According to DFT-PBEsol, CaBi (P63/mmc) has a formation energy of -0.80 eV/atom.

At the AMSET (r²SCAN's bands fitted to HSE06's, with spin-orbit coupling) level, GaKSbH (P3m1) (temperature: 300, bands: hse06, carriers: electrons, doping: 19) shows a Seebeck coefficient with 10¹⁹ electrons per cm³ at 300 K by AMSET of -92 μV/K, a peak power factor with electrons at 300 K by AMSET of 7.5 μW/(cm K²) and a peak figure of merit with electrons at 300 K for an assumed lattice of 0.19.

At the DFT-r2SCAN level, ScGaC (Cmcm) shows a net magnetic moment of 0.00 μB/atom.

At the DFT-r2SCAN level, Zr$_{2}$IrN$_{2}$ (zirconium iridium nitride) (I4/mmm) (remark: the magnetic order is undecided) shows a net magnetic moment of 0.04 μB/atom.

According to r²SCAN+rVV10, PdAgCs₂I₅ (No. 123) has a net magnetic moment of 0.00 μB/atom.

At the r²SCAN, of the electrons alone, at long wavelengths level, CsH2F3 (C2) shows a refractive index of 1.367 and a birefringence of 0.037.

According to linear response in PBEsol, intermetallic HfZr$_{3}$ (Pm$\bar{3}$m) has an electron-phonon coupling λ of 1.22.

According to Boltzmann equation in PET-MAD, on a structure that the potential relaxed and DFT didn't, LaAgO$_{3}$ (lanthanum silver oxide) (Pnma) (temperature: 300) has a mean lattice thermal conductivity at 300 K by the Boltzmann equation in a learned potential of 5.12 W/(m K), a lattice thermal conductivity in its best direction at 300 K by the Boltzmann equation in a learned potential of 7.56 W/(m K), a lattice thermal conductivity in its worst direction at 300 K by the Boltzmann equation in a learned potential of 3.15 W/(m K), a ratio of the best direction's lattice thermal conductivity to the worst's at 300 K by the Boltzmann equation in a learned potential of 2.40, a mean lattice thermal conductivity with one isotope of each element at 300 K by the Boltzmann equation in a learned potential of 5.14 W/(m K) and a mean width of the phonons, as a share of their frequency, at 300 K by the Boltzmann equation in a learned potential of 2.0 %.

At the DFT-r2SCAN level, intermetallic LiSn$_{3}$ (R$\bar{3}$m) shows a density of 5.05 g/cm³, an energy above competing phases of 50 meV/atom, a cohesive energy of 2.92 eV/atom and a states at Fermi level of 0.06 per eV per atom.

At the DFT-r2SCAN level, WOI$_{3}$ (Immm) shows a density of 6.01 g/cm³, an energy above competing phases of 10 meV/atom and a cohesive energy of 3.68 eV/atom.

According to vdW-DF-cx, Bi$_{2}$HgTe$_{4}$ (bismuth mercury telluride) (R$\bar{3}$m) has a net magnetic moment of 0.00 μB/atom.

According to DFT-r2SCAN, Li$_{4}$Ge$_{2}$I$_{7}$Br (Pm) (spin-unpolarized) has a volume of 31.4 Å³/atom.

According to DFT-r2SCAN, intermetallic Li$_{2}$PdAu (Fm$\bar{3}$m) has a phonon-limited resistivity at 300 K along the best direction in r2SCAN of 4.15 μΩ cm, a ratio of the highest to the lowest resistivity by direction in r2SCAN of 1, a phonon-limited resistivity at 77 K by Ziman's formula in r2SCAN of 0.79 μΩ cm, a rise of the phonon-limited resistivity with temperature at 300 K in r2SCAN of 0.367 % per K, a Drude lifetime of the electrons at 300 K in r2SCAN of 20.7 fs and a plasma energy in r2SCAN of 7.55 eV.

According to DFT-HSE06, KAgO (potassium silver oxide) (I4/mmm) has a calculated band gap of 2.97 eV.

According to DFT-HSE06, KCoClF3 (P4bm) has a calculated least direct gap of 2.40 eV.

According to r²SCAN+U, ZnNi$_{3}$O$_{6}$ (zinc nickel oxide) (R3) has a formation energy of -1.03 eV/atom.

At the r²SCAN+rVV10 level, TlCaCl$_{3}$ (thallium calcium chloride) (Pnma) shows a density of 4.10 g/cm³, an energy above competing phases of 8 meV/atom and a cohesive energy of 3.88 eV/atom. When TlCaCl3 (phase not stated) is measured, the density is 3.77 g/cm³.

At the r²SCAN, for the best-conducting or the mean polarisation level, intermetallic Li$_{2}$Cd$_{3}$PbBi$_{4}$ (P4/mmm) shows an energy of the lowest plasmon for the best-conducting or the mean polarisation of 12.27 eV.

According to DFT-r2SCAN, Y$_{2}$ScIr$_{5}$Si$_{2}$ (yttrium scandium iridium silicide) (P4/mbm) has a calculated band gap of 0.00 eV.

At the DFT-r2SCAN level, Cu3TaTe3Se (R3m) shows a formation energy of -0.39 eV/atom.

According to DFT-r2SCAN, Bi$_{3}$NaO$_{4}$Br$_{2}$ (Amm2) has a formation energy of -1.43 eV/atom.

According to r²SCAN, averaged at 300 K, MgCaGe$_{2}$N$_{4}$ (I$\bar{4}$) has a mean hole mass of 1.48 mₑ.

According to DFT-HSE06, CaY2Te4 (Fd-3m) has a calculated band gap of 2.32 eV.

At the DFT-r2SCAN level, Be$_{2}$Li$_{4}$GeSi (P$\bar{6}$m2) shows a formation energy of -0.26 eV/atom.